Simulation summary

Task: estimate the the study of doping limits (r2SCAN, against HSE06's band edges) result for Lu₆Ge₄O₁₇ [P2/c].
Answer: n-type pinning energy below the CBM 1.17 eV and p-type doping limit above the VBM 0.99 eV

Q: What does the study of doping limits (r2SCAN, against HSE06's band edges) give for NaSrSiTe3 [C2/m]?
A: The n-type pinning energy below the CBM is 1.19 eV.

Task: estimate the the study of doping limits (r2SCAN, against HSE06's band edges) result for Zn₈P₂SeS₃Br₂ [P4̄].
Answer: n-type pinning energy below the CBM 1.12 eV, p-type doping limit above the VBM 1.12 eV and min(n-type doping limit below CBM, p-type doping limit above VBM) 1.12 eV

Q: What does the study of doping limits (r2SCAN+rVV10, against HSE06's band edges) give for Ag2HgSiSe3S [Cm]?
A: The n-type pinning energy below the CBM is 0.35 eV.

Task: estimate the the study of doping limits (r2SCAN, against HSE06's band edges) result for Hf₂ZrO₆ [P3̄1m].
Answer: n-type pinning energy below the CBM 0.11 eV

Task: estimate the the study of doping limits (r2SCAN, against HSE06's band edges) result for KBiO₃ [P3̄1c].
Answer: n-type pinning energy below the CBM -1.40 eV and p-type doping limit above the VBM 2.12 eV

Task: estimate the the study of doping limits (r2SCAN, against HSE06's band edges) result for BaPtTeO6 [P312].
Answer: n-type pinning energy below the CBM 0.53 eV and p-type doping limit above the VBM 1.04 eV

Q: What does the study of doping limits (r2SCAN+rVV10, against HSE06's band edges) give for GeSe₂ [P4₂/nmc]?
A: The n-type pinning energy below the CBM is -0.27 eV.

Task: estimate the the study of doping limits (r2SCAN+rVV10, against HSE06's band edges) result for Hg₃As₄O₁₂I₂ [P1̄].
Answer: n-type pinning energy below the CBM -0.14 eV

Q: What does the study of doping limits (r2SCAN, against HSE06's band edges) give for Ru3SeS5 [P21]?
A: The n-type pinning energy below the CBM is -1.27 eV and the p-type doping limit above the VBM is -0.33 eV.

Q: What does the study of doping limits (r2SCAN+rVV10, against HSE06's band edges) give for Ba2GaGeN [P21/m]?
A: The n-type pinning energy below the CBM is -0.76 eV and the p-type doping limit above the VBM is -0.39 eV.

Task: estimate the the study of doping limits (r2SCAN+rVV10, against HSE06's band edges) result for Tl₃NdSe₃ [P2₁/m].
Answer: n-type pinning energy below the CBM 0.05 eV and p-type doping limit above the VBM 0.00 eV